Computed values

formula	space group	functional	heat of formation [eV per atom]
HfTaC2	R-3m, rhombohedral	DFT (r2SCAN)	-0.94